Crystal & Space group & Functional & Bulk modulus B$_{0}$ [GPa] \\
\hline
Ir5Cd2SiB2 & P4/mbm & r²SCAN & 261 \\
RbNaDy$_{2}$O$_{4}$ & P6$_{3}$mc & r²SCAN & 89 \\
Sr$_{2}$BiFeSb$_{2}$O$_{12}$ & P312 & r²SCAN & 100 \\
LiCaMgAl2SbTe4 & P1 & r²SCAN+rVV10 & 34 \\